{"formula": "silicon carbide", "sg": "P63mc", "case": "C substituting for Si at the C-core 90° basal Shockley partial dislocation, 4H polytype, Burgers vector 1/3⟨1-100⟩, line along ⟨11-20⟩, glide plane (0001), core structure: glide set, with the single-period reconstruction, one defect per 12.3 Å of line", "xc": "r2SCAN meta-GGA", "remark": "this method missed its lab check in Si", "defect–dislocation binding energy for q = 0, positive for attraction [eV]": 1.02}
{"formula": "silicon", "sg": "Fd-3m", "case": "substitutional Nb on the Si site at a perfect screw dislocation, Burgers vector 1/2⟨110⟩, line along ⟨110⟩, core structure: glide set, reconstructed with a double period, one defect per 15.4 Å of line", "xc": "HSE06 on r²SCAN geometries", "remark": "the same calculation in r2SCAN missed its lab check", "defect–dislocation binding energy for q = 0, positive for attraction [eV]": 1.76}
{"formula": "germanium", "sg": "Fd-3m", "case": "N_Ge at the 30° Shockley partial, Burgers vector 1/6⟨112⟩, line along ⟨110⟩, glide plane (111), core structure: glide set, with its core atoms paired along the line, one defect per 16.1 Å of line", "xc": "HSE06 on r²SCAN geometries", "remark": "the same calculation in r2SCAN missed its lab check in Si; the core shifts or is rebuilt, so it depends on the defects' spacing; an electronic state is unsure", "defect–dislocation binding energy for q = -1, positive for attraction [eV]": 1.23, "defect–dislocation binding energy for q = +1, positive for attraction [eV]": 0.88, "defect–dislocation binding energy for q = 0, positive for attraction [eV]": 1.12}
{"formula": "gallium arsenide", "sg": "F-43m", "case": "Bi_As at the As core of the Lomer edge dislocation, Burgers vector 1/2⟨110⟩, line along ⟨110⟩, glide plane (001), core structure: 5/7 ring, one defect per 16.0 Å of line", "xc": "dielectric-dependent r²SCAN hybrid on r²SCAN geometries", "remark": "the same calculation in r2SCAN missed its lab check in Si; the crystal between the cell's cores is strongly sheared", "defect–dislocation binding energy for q = 0, positive for attraction [eV]": 0.60}
{"formula": "indium phosphide", "sg": "F-43m", "case": "substitutional Be on the In site at a perfect screw dislocation, Burgers vector 1/2⟨110⟩, line along ⟨110⟩, core structure: glide set, reconstructed with a double period, one defect per 16.7 Å of line", "xc": "HSE06 on r²SCAN geometries", "remark": "the same calculation in r2SCAN missed its lab check in Si", "defect–dislocation interaction energy at EF = Eg/2 above the VBM, attraction counted as positive, charge +1 at the core and -1 in bulk [eV]": 0.83, "defect–dislocation binding energy for q = -1, positive for attraction [eV]": 0.22}
{"formula": "gallium phosphide", "sg": "F-43m", "case": "Ga-core undissociated 60° dislocation with Si on the P site,, Burgers vector 1/2⟨110⟩, line along ⟨110⟩, glide plane (111), core structure: glide set, with a 5/7 ring and a single period, one defect per 15.4 Å of line", "xc": "r2SCAN meta-GGA", "remark": "this method missed its lab check in Si; includes the potential of a charged line, which depends on the cell", "defect–dislocation binding energy at EF = EV + 0.22 eV, positive for attraction [eV]": 0.74, "defect–dislocation binding energy at EF = EV + 1.11 eV, positive for attraction [eV]": 0.74}